Calculations on ZnSnSbP [I212121] with r2SCAN+rVV10 shifted to the HSE06 gap yield a theoretical offset of the absorption onset above the band gap of 0.18 eV, a direct absorption edge (α = 10 μm⁻¹) of 1.72 eV, an absorption coefficient at 589 nm from direct transitions of 30 per μm and an ideal solar conversion efficiency of a 0.5 micron thick PV cell without phonon-assisted absorption of 13.8 %.